DFT results

amorphous O0.7143Ta0.2857, C_Ta, site-averaged by HSE (remark: this method failed its lab check; a learned potential made the glass; only 1 of 6 sites gave a value) => effective electron–electron correlation energy U (charge state -2) -1.26 eV
amorphous Ti0.5Zr0.36Si0.14O2 by r²SCAN+rVV10 (remark: a learned potential made the glass; this method failed its lab check; its conductivities tend to be low) => AF thermal conductivity at 600 K 1.24 W m⁻¹ K⁻¹
amorphous Ge28Se22Si20Te30 by r²SCAN+rVV10 (remark: a learned potential made the glass; its conductivities tend to be high) => 300 K min. thermal conductivity (Cahill-Pohl) 0.34 W m⁻¹ K⁻¹, Cahill minimum lattice thermal conductivity κ_min at high temperature 0.34 W m⁻¹ K⁻¹, P-wave velocity V_P 2.80 km/s, shear wave velocity 1.56 km/s
amorphous Al0.5Si0.39Mg0.11O1.64 by r²SCAN+rVV10 (remark: a learned potential made the glass) => optical dielectric constant 2.56, static permittivity ε_s 7.11
amorphous HfLuSrOxNy (Hf:Lu:Sr = 85:9:6, O:N = 50:50) by r²SCAN+rVV10 (remark: a learned potential made the glass) => 300 K min. thermal conductivity (Cahill-Pohl) 0.86 W m⁻¹ K⁻¹, Cahill minimum lattice thermal conductivity κ_min at high temperature 0.95 W m⁻¹ K⁻¹, P-wave velocity V_P 4.63 km/s, shear wave velocity 2.47 km/s
amorphous Si0.75La0.25O1.875 by r²SCAN+rVV10 (remark: a learned potential made the glass; this method failed its lab check; its conductivities tend to be low) => AF thermal conductivity at 100 K 0.370 W m⁻¹ K⁻¹, AF thermal conductivity at 150 K 0.493 W m⁻¹ K⁻¹, AF thermal conductivity at 200 K 0.579 W m⁻¹ K⁻¹, AF thermal conductivity at 250 K 0.641 W m⁻¹ K⁻¹, AF thermal conductivity at 400 K 0.756 W m⁻¹ K⁻¹, AF thermal conductivity at 500 K 0.798 W m⁻¹ K⁻¹
amorphous Sb25Te75 by r²SCAN+rVV10 (remark: a learned potential made the glass; its conductivities tend to be high) => 300 K min. thermal conductivity (Cahill-Pohl) 0.23 W m⁻¹ K⁻¹, Cahill minimum lattice thermal conductivity κ_min at high temperature 0.23 W m⁻¹ K⁻¹, P-wave velocity V_P 2.22 km/s, shear wave velocity 1.16 km/s
amorphous Bi0.16Nb0.15Te0.69O1.995 by r²SCAN+rVV10 (remark: a learned potential made the glass) => harmonic heat capacity at 500 K 0.404 J/g·K, harmonic heat capacity at 600 K 0.416 J/g·K
amorphous Al0.71Na0.29O1.21 by r²SCAN+rVV10 (remark: a learned potential made the glass) => mean Born effective charge of aluminum 2.53 e, mean Born effective charge of sodium 1.07 e, mean Born effective charge of oxygen -1.74 e
amorphous Hf47La29Ta15Si9 oxide by r²SCAN (remark: a learned potential made the glass) => ε(0) 18.008
amorphous Hf0.82Sc0.18O1.91 by r²SCAN+rVV10 (remark: a learned potential made the glass) => harmonic heat capacity at 100 K 0.123 J/g·K, harmonic heat capacity at 150 K 0.185 J/g·K, harmonic heat capacity at 200 K 0.234 J/g·K, harmonic heat capacity at 250 K 0.270 J/g·K, harmonic heat capacity at room temperature 0.297 J/g·K, harmonic heat capacity at 400 K 0.331 J/g·K
amorphous O0.6La0.4, Au_i, site-averaged by HSE (remark: this method missed its lab check; a learned potential made the glass; only 2 of 4 sites gave a value) => vertical (Franck–Condon) +1 → +2 transition level above the VBM -0.04 eV, energy separation from the vertical +1 → +2 level up to the conduction band edge 4.86 eV